Computed values

Crystal; Symmetry; Case; Theory; Remark; Result
GaAlNAs; Pmm2, #25; using the GaAlNP cell parameters; LDA; -; density of states N(E) averaged over approximately E_F ± 0.2 eV 0.139 states/eV per atom
Au3Ag3Sn2; Amm2; -1.2% biaxial strain in the (001) plane; LDA; doubtful; "density of states N(E) averaged over approximately E_F ± 0.2 eV 0.243 states/eV per atom; strain energy E_s 1.386 meV atom⁻¹"
LuIn2Ge; P4/mmm; -; LDA (VWN); -; "density of states N(E) averaged over approximately E_F ± 0.2 eV 0.380 states/eV per atom; ⟨v_F⟩ 7.503 10⁵ m/s"
BiVSe₄; Cm, #8; at a pressure of 0.5 GPa; PBE+D3(BJ); -; "density of states N(E) averaged over approximately E_F ± 0.2 eV 0.542 states/eV per atom; spin polarization ratio near the Fermi energy 8.89 %; highest spin magnetic moment among all atomic sites 0.320 μ_B"
Pd₂In₃; P3̄m1, #164; -; LDA; -; density of states N(E) averaged over approximately E_F ± 0.2 eV 0.316 states/eV per atom
InAlNSb; P3m1, #156; -; r²SCAN; -; density of states N(E) averaged over approximately E_F ± 0.2 eV 0.193 states/eV per atom
ZrTaVSi₆; P2, #3; uniaxially strained by -0.75% along [010]; r²SCAN; -; "density of states N(E) averaged over approximately E_F ± 0.2 eV 0.246 states/eV per atom; strain energy E_s 1.137 meV atom⁻¹; σ_uniaxial (tensile > 0) -3.228 GPa"
rutile-type tungsten dioxide; -; -; PBEsol; -; density of states N(E) averaged over approximately E_F ± 0.2 eV 0.259 states/eV per atom